First-principles data

[HSE06+BSE] NaCaTeI (#160) (remark: doubtful: the reference from which the result counts may be unsound): binding energy E_b of the lowest-energy direct exciton = 0.482 eV